DFT results

the reaction C2H4* + O* → CH2CH* + OH* on Mo(110)
functional: harmonic transition-state theory on optB88-vdW//rev-vdW-DF2
remark: the same calculation in rev-vdW-DF2 missed its lab check on barriers
log10 of the forward rate coefficient in s⁻¹ per surface site at 200 °C, for unit coverages of the reactants: -1.6
log10 of the forward rate coefficient in s⁻¹ per surface site at 300 °C, for unit coverages of the reactants: 1.0
log10 of the forward rate coefficient in s⁻¹ per surface site at 400 °C, for unit coverages of the reactants: 2.8
log10 of the reverse rate coefficient in s⁻¹ per surface site at 300 °C, for unit coverages of the reacting species: 6.5

CH3CHC* → CH2CHC* + H* on Ru(10-11)
functional: harmonic transition-state theory on RPBE//rev-vdW-DF2
log10 of the forward rate coefficient in s⁻¹ at 200 °C: 9.3
log10 of the forward rate coefficient in s⁻¹ at 300 °C: 9.8
log10 of the forward rate coefficient in s⁻¹ at 400 °C: 10.2
log10 of the reverse rate coefficient in s⁻¹ per surface site at 300 °C, for unit coverages of the reacting species: 7.9

reaction Rh(EtCp)(cod)* + O* → Rh(cod)* + cyclo[C(CH2CH3)(O)CHCHCHCH]* on Rh(111), cod: 1,5-cyclooctadiene
functional: harmonic transition-state theory on rev-vdW-DF2
remark: this method missed its lab check on barriers; the path may rise further; only an estimate, as no saddle converged
log10 of the forward rate coefficient in s⁻¹ per surface site at 200 °C, for unit coverages of the reactants: 5.6
log10 of the forward rate coefficient in s⁻¹ per surface site at 300 °C, for unit coverages of the reactants: 6.8
log10 of the forward rate coefficient in s⁻¹ per surface site at 400 °C, for unit coverages of the reactants: 7.7
log10 of the reverse rate coefficient in s⁻¹ per surface site at 300 °C, for unit coverages of the reacting species: -2.2